Computed values

Compound	Case	Functional	Remark	Initial-state O 1s binding-energy shift (relative to its element's mean in the defect-free film) [eV]	Initial-state O 1s binding-energy shift (relative to the same atom without the defect) [eV]
amorphous InGaZnO$_{4}$ quenched at 270 K/ps	O atom (bonded to 2 In and 1 Ga; 3.75 Å from the defect) at interstitial H (charge +1; as a hydroxyl; nearest metals Zn at 2.4 Å, Zn at 2.5 Å, Zn at 2.6 Å, Ga at 2.6 Å and In at 2.6 Å)	DFT (r2SCAN)	not checked against measurements; a learned potential made the glass; without the cell's charged background, about 0.2 eV higher per unit of positive charge; with the core hole its sign may differ	-0.02	-0.05